{"formula": "orthorhombic Mn2O4H", "sg": "Pmc21, #26", "xc": "r2SCAN", "maximum local magnetic moment [Bohr magnetons]": 3.18, "net magnetization [T]": 0.00, "lowest energy among non-FM spin configurations, referenced to FM [meV per magnetic atom]": -57}
{"formula": "rhombohedral KSiB3", "sg": "R-3m, #166", "xc": "r2SCAN+rVV10", "net magnetic moment μ [μB/atom]": 0.00}
{"formula": "tetragonal Fe4Zr3Ge4", "sg": "I4/mmm, #139", "xc": "r2SCAN", "E_f [eV/atom]": -0.51}
{"formula": "tetragonal Ir4YB4", "sg": "P42/nmc, #137", "case": "spin-paired calculation", "xc": "r2SCAN", "E_f [eV/atom]": -0.55}